Simulation summary

According to r²SCAN, SnPd₇Sb₂ (Fmmm) has a lattice constant a of 5.689 Å, a b of 5.691 Å and a c lattice constant of 22.16 Å.
At the r²SCAN level, elpasolite InNaCs₂Br₆ shows a lattice constant a of 11.17 Å.
At the r²SCAN level, Mg at the Cu position (Mg(Cu)) (site 2 of 3) in Cu₄Ni₃Co (P4mm) (1-in-16 replacement) shows a lattice constant a of 3.536 Å, a c lattice constant of 7.139 Å, an average distance from the dopant site to its 12 nearest neighbors of 2.563 Å and a volumetric strain based on volume per atom of 1.324 %.
According to r²SCAN, Li substituting for Cu (14-fold site) in Cu17In2 (R-3m) (1 in 34) has a lattice constant a of 8.305 Å, a c lattice constant of 12.39 Å, an average distance from the dopant site to its 14 nearest neighbors of 2.716 Å and a volumetric strain based on volume per atom of 0.338 %.
At the PBEsol level, HgCd₃S₃Se (Amm2) shows a lattice constant a of 4.176 Å, a b of 8.346 Å and a c lattice constant of 11.79 Å.
At the r²SCAN level, Ca at the Cr position (Ca(Cr)) in C11b AlCr₂ (1-in-18 replacement) shows a lattice constant a of 2.984 Å, a c lattice constant of 8.705 Å, an average distance from the dopant site to its 4 nearest neighbors of 2.574 Å and a volumetric strain based on volume per atom of 4.621 %.
At the PBEsol level, B at the N position (B(N)) in ULiN₂ (I4₁/amd) (1-in-16 replacement) shows a lattice constant a of 4.336 Å, a c lattice constant of 11.05 Å, an average distance from the dopant site to its 5 nearest neighbors of 2.282 Å and a volumetric strain based on volume per atom of 0.894 %.
At the r²SCAN level, Al₂Au₄Sr₃ (C2/m) shows a lattice constant a of 11.64 Å, a b of 4.599 Å and a c lattice constant of 9.063 Å.
According to r²SCAN, Ag at the Pd position (Ag(Pd)) (site 4 of 7) in Pd₇Pt₅ (Cm) (1-in-21 replacement) has a lattice constant a of 11.76 Å, a b of 3.938 Å, a c lattice constant of 8.750 Å, an average distance from the dopant site to its 12 nearest neighbors of 2.783 Å and a volumetric strain based on volume per atom of 0.378 %.
At the r2SCAN+D3(BJ) level, Sb at the Te position (Sb(Te)) in Sn₃S₃Se₂Te (P1) (1-in-4 replacement) shows a lattice constant a of 3.767 Å, a b of 6.356 Å, a c lattice constant of 10.08 Å, an average distance from the dopant site to its 3 nearest neighbors of 2.758 Å and a volumetric strain based on volume per atom of 1.951 %.
At the r²SCAN level, Co substituting for Ir (site 1 of 3) in Ca2Ir4InGe3 (C222) (1 in 12) shows a lattice constant a of 5.920 Å, a b of 5.922 Å, a c lattice constant of 10.57 Å, an average distance from the dopant site to its 4 nearest neighbors of 2.397 Å and a volumetric strain based on volume per atom of -0.822 %.
At the r²SCAN level, Pd substituting for Al in Zr3AlC2 MAX phase (P63/mmc) (1 in 6) shows a lattice constant a of 3.331 Å, a c lattice constant of 19.87 Å, an average distance from the dopant site to its 12 nearest neighbors of 3.136 Å and a volumetric strain based on volume per atom of -0.479 %.
At the r²SCAN level, TlTe (C2/c) shows a lattice constant a of 14.57 Å, a b of 13.20 Å and a c lattice constant of 6.181 Å.
According to r²SCAN, Ga₄CuPt₃Y₂ (P4̄m2) has a lattice constant a of 4.124 Å and a c lattice constant of 10.63 Å.
According to r²SCAN, Sr at the Lu position (Sr(Lu)) in scheelite-type VLuO₄ (1-in-4 replacement) has a lattice constant a of 5.025 Å, a c lattice constant of 11.25 Å, an average distance from the dopant site to its 8 nearest neighbors of 2.497 Å and a volumetric strain based on volume per atom of 4.680 %.
According to r²SCAN, SrCaCu2F8 (I-4) has a lattice constant a of 5.539 Å and a c lattice constant of 10.55 Å.
According to r²SCAN, enargite-type Cu₃SbS₄ has a lattice constant a of 7.550 Å, a b of 6.543 Å and a c lattice constant of 6.267 Å.
According to PBEsol, a slab cut parallel to the (110) plane of GaZnPdRh (thickness ≈ 8 Å) has a lattice constant a of 4.248 Å, a b of 6.007 Å, a mean nearest-neighbor separation of 2.548 Å and a thickness d from the bottommost to the topmost atom of 6.709 Å.
At the PBEsol level, In3Ga3Al2As8 (Cm) shows a lattice constant a of 7.128 Å, a b of 4.115 Å and a c lattice constant of 27.10 Å.
According to r²SCAN, Mn at the Fe position (Mn(Fe)) (next to 2 Al and 12 Fe) in AlFe₃ (P4/mmm) (1-in-24 replacement) has a lattice constant a of 3.025 Å, a c lattice constant of 5.351 Å, an average distance from the dopant site to its 14 nearest neighbors of 2.677 Å and a volumetric strain based on volume per atom of 0.326 %.
At the PBEsol level, Ni₄Pd (C2/m) shows a lattice constant a of 8.342 Å, a b of 2.552 Å, a c lattice constant of 6.164 Å, a mass density of 10.02 g cm⁻³, a mean nearest-neighbor separation of 2.441 Å and a conventional unit-cell parameter β of 120.5 deg.
According to PBEsol, In at the Ca position (In(Ca)) (site 1 of 2) in ZnCa₂TeO₆ (R3) (1-in-6 replacement) has a lattice constant a of 5.522 Å, a c lattice constant of 13.91 Å, an average distance from the dopant site to its 6 nearest neighbors of 2.224 Å and a volumetric strain based on volume per atom of 2.498 %.
At the HSE06 level, TiLa₂N₂Te₂ (I4/mmm) shows a lattice constant a of 4.150 Å, a c lattice constant of 17.57 Å, a mass density of 6.681 g cm⁻³, a mean nearest-neighbor separation of 2.513 Å and a mean nearest-neighbour (NN) separation for tellurium of 3.008 Å.
At the r²SCAN level, TlKSe₂ (I4/mcm) shows a lattice constant a of 8.143 Å and a c lattice constant of 7.135 Å.
According to r²SCAN, Ti2Ru (Cmcm) has a lattice constant a of 3.093 Å, a b of 13.30 Å and a c lattice constant of 4.431 Å.
According to r²SCAN, CuPdLaCa (F4̄3m) has a lattice constant a of 7.182 Å.
At the r²SCAN level, a freestanding sheet of Ta₃CSe₃ shows a lattice constant a of 5.729 Å, a b of 9.923 Å and a thickness d from the bottommost to the topmost atom of 5.903 Å.
According to r²SCAN, GaPt₁₀Ir₂Mn₃ (P4mm) (middle one of the dopant pairs) has a lattice constant a of 3.880 Å, a c lattice constant of 15.68 Å and a minimum distance between the two iridium atoms of 3.913 Å.
At the r²SCAN level, Br substituting for F (site 1 of 3) in a sheet of In3SeF7 (1 in 21) shows a lattice constant a of 6.900 Å, a thickness d from the bottommost to the topmost atom of 3.777 Å, an average distance from the dopant site to its 3 nearest neighbors of 2.819 Å and a per-atom area change ΔA/A_0 of 1.487 %.
At the r²SCAN level, Ge₅Si₄C (Imm2) shows a lattice constant a of 3.761 Å, a b of 3.800 Å and a c lattice constant of 26.85 Å.
According to r2SCAN+rVV10, WSe₃ (P2₁/m) has a lattice constant a of 3.325 Å, a b of 7.848 Å, a c lattice constant of 6.551 Å, a mass density of 8.450 g cm⁻³, a mean nearest-neighbor separation of 2.579 Å and a mean interatomic distance between selenium and its 2 nearest neighbouring atoms of 2.594 Å.
According to r²SCAN, Cd substituting for Ag (site 4 of 6) in AuAg3In2 (P3m1) (1 in 24) has a lattice constant a of 3.052 Å, a c lattice constant of 29.44 Å, an average distance from the dopant site to its 12 nearest neighbors of 3.039 Å and a volumetric strain based on volume per atom of 0.408 %.